Calculations on caesium hexafluoromanganate(IV) (Fm-3m) with r2SCAN yield a total magnetic moment per atom of 0.33 Bohr magnetons per atom.
With r2SCAN, we obtain for Y2Bi (I4/mmm) an ωp,min over all directions of 2.06 eV, a maximum directional plasma frequency ωp,max of 3.10 eV, a r.m.s. velocity on the Fermi surface of 3.36 10⁵ m/s, an electron mean free path–resistivity product λρ_0 of 22.9 10⁻¹⁶ Ω m², a ρλ along the best axis of 19.3 10⁻¹⁶ Ω m² and a ρλ along the worst axis of 36.2 10⁻¹⁶ Ω m².